Simulation summary

With ωB97M-V/SMD//B3LYP-D4, we obtain for the reaction SiF3(Ge(GeH3)3) + H2O2 → SiF3(OGe(GeH3)3) + H2O in aqueous solution (undissociated molecules at 1 mol/L in pure water, no explicit solvent) (remark: checked against only a few measurements) a Δ_rG(25 °C) of -448.4 kJ/mol and an electronic reaction energy ΔE of -461.0 kJ/mol. With DLPNO-CCSD(T)/CBS//B3LYP-D4 plus ωB97M-V/SMD solvation, we obtain for the aqueous reaction S(O)2(OH)(OOH) + SiH(SiH3)2(OSiH3) → H2SO4 + SiH(SiH3)(OSiH3)2 (undissociated molecules at 1 mol/L in pure water, no explicit solvent) (remark: checked against only a few measurements) a Δ_rG(25 °C) of -557.0 kJ/mol.